DFT results

## Cs2TeCl4I2 [I4/m]
r2SCAN results
lowest zone-center optical phonon frequency (negative if imaginary): 15.74 cm-1

## BaSrZrS4 [P21/m]
HSE06 results
Zr-site bond length averaged over the 4 nearest neighbours: 2.385 Å

## SO3 [P-421c]
N12 results
electron effective mass m*: 0.93 m0

## MgCu5 [P-62m]
HSE06 results
electronic DOS in a window of about ±0.2 eV centered on the Fermi energy: 0.227 states/eV per atom

## HfFePd6 [P4/mmm]
r2SCAN results
remark: not the ground state
formation energy from the elements: -0.52 eV atom⁻¹

## Li2RhGa [F-43m]
r2SCAN results
lowest zone-center optical phonon frequency (negative if imaginary): 174.6 cm-1

## ZrCu4Al8 [I4/mmm]
r2SCAN-L results
electronic DOS in a window of about ±0.4 eV centered on the Fermi energy: 0.334 states/eV per atom

## Ti2RuGe2 [P4/mbm]
HSE06 results
volume: 15.3 A^3/atom

## 2H-YCuO2 [P63/mmc]
vdW-DF-cx results
remark: doubtful
electron effective mass m*: 0.73 m0

## PbGe3 [P-4m2], +0.5% biaxial strain in the (110) plane
HSE06 results
calculated energy gap: 0.00 eV

## MgTl2HfTe4 [P42/mcm]
TM results
volume: 30.4 A^3/atom

## Ca2In [P-62m]
LDA results
calculated energy gap: 0.00 eV

## Fe2CoB2 [Immm]
r2SCAN results
remark: doubtful: it includes the strain energy of another functional's geometry
formation energy from the elements: -0.15 eV atom⁻¹

## HfTiMo2Si4 [Pmm2], external pressure of 3 GPa
r2SCAN+rVV10 results
electronic DOS in a window of about ±0.2 eV centered on the Fermi energy: 0.409 states/eV per atom

## Cs2NaRhF6 [Fm-3m]
WC results
formation energy from the elements: -2.64 eV atom⁻¹

## RePd5 [Cmmm], (001) in-plane biaxial strain of +2.4%
optPBE-vdW results
calculated energy gap: 0.00 eV